Ni6Ru3WMo2 (space group C2/m) by vdW-DF → D(E) averaged from about 0.4 eV below to about 0.4 eV above E_F 0.894 states/eV per atom
AgCs2As (space group Cmcm) by SevenNet-0 (machine-learned potential) → atomic volume 38.5 A^3/atom
Ta2Se3 (space group P2_1/m), -1.2% biaxial strain parallel to (100) by DFT-PBEsol (remark: without LO-TO splitting) → ω_max(Γ) 288 cm^-1
MgGe4Se5 (space group C2/m) by DFT-PBEsol (remark: without LO-TO splitting) → ω_max(Γ) 226 cm^-1
Janus SnSSe (space group P3m1) by r²SCAN+rVV10 → atomic volume 24.7 A^3/atom
CdAg2SnS4 (space group I-4) by DFT-r2SCAN (remark: without LO-TO splitting) → ω_max(Γ) 332 cm^-1
W3Nb (space group Ama2) by TPSS → computed energy gap 0.00 eV
SrLiZn (space group P4/nmm) by WC → D(E) averaged from about 0.2 eV below to about 0.2 eV above E_F 0.835 states/eV per atom
Sn2Si3Ge3 (space group Cm) by GFN1-xTB (tight binding) → G_H 31.52 GPa, isotropic Young's modulus in the Voigt–Reuss–Hill (VRH) scheme 82.91 GPa, highest phonon frequency at q = 0 for the cell used in the calculation 436.8 cm^-1, alloy formation enthalpy from the Cm parent compounds SnSi3 and SnGe3 -112.3 meV per atom, Poisson's ratio (Voigt–Reuss–Hill average) 0.315, Vickers hardness (empirical model) 4.760 GPa
SnMnNa2S4 (space group I-4), under biaxial strain of +3% in the (001) plane, other dimensions fixed by DFT-HSE06 → highest phonon frequency at q = 0 for the cell used in the calculation 356.8 cm^-1, maximum local spin moment 4.504 Bohr magnetons, elastic strain energy 11.04 meV per atom, half-trace of the in-plane stress tensor (compression negative) 2.109 GPa
AlSc2N3 (space group P-3m1), -1.5% biaxial strain parallel to (0001) by DFT-r2SCAN → cell parameter a 3.045 angstrom, unit cell dimension c 7.574 angstrom, density 4.339 g/cm^3, average nearest-neighbor distance 2.146 angstrom, smallest first-neighbour distance of nitrogen 2.088 angstrom, longest N bond length in the first coordination shell 2.205 angstrom
AlIr2HfCa (space group I-4m2) by DFT-r2SCAN → phonon-limited in-plane resistivity ρ_ab at room temperature 28.38 uOhm cm, phonon contribution to the c-axis resistivity at room temperature 21.88 uOhm cm, electron-phonon coupling strength λ 0.293, mean free path l_e of conduction electrons at room temperature 7.720 nm